Ca3ZnAl3Ge2 (P-62m), neutral Ca vacancy, 27-atom cell by DFT (PBEsol) -> density of states N(E) averaged over approximately EF ± 0.4 eV 0.283 states/eV per atom
WMoIrAg (Pmm2) by hybrid DFT (HSE06) -> density of states N(E) averaged over approximately EF ± 0.4 eV 0.579 states/eV per atom
ScRhGa5 (P4/mmm), neutral Ga monovacancy (12-fold site), 28-atom cell by OFR2 -> density of states N(E) averaged over approximately EF ± 0.4 eV 0.333 states/eV per atom
Ca5Cu2In (Fmmm), Ga incorporated on the In sublattice, 1 in 4 by DFT (PBEsol) -> density of states N(E) averaged over approximately EF ± 0.4 eV 0.687 states/eV per atom
La2Au3Zn4Ga (P-4m2), neutral Au-on-La antisite, 30-atom cell by BLYP -> density of states N(E) averaged over approximately EF ± 0.4 eV 0.542 states/eV per atom
Sr5Ga5Bi (P-6m2), In incorporated on the Bi sublattice, 1 in 4 by r2SCAN+SOC -> density of states N(E) averaged over approximately EF ± 0.4 eV 0.276 states/eV per atom
kingstonite (Rh3S4) (C2/m), neutral Rh-on-S antisite (site 2 of 4), 42-atom cell by DFT (r2SCAN) -> density of states N(E) averaged over approximately EF ± 0.4 eV 0.307 states/eV per atom
φ-AgIn2 (I4/mcm), Zr incorporated on the In sublattice, 1 in 16 by hybrid DFT (HSE06) -> density of states N(E) averaged over approximately EF ± 0.4 eV 0.374 states/eV per atom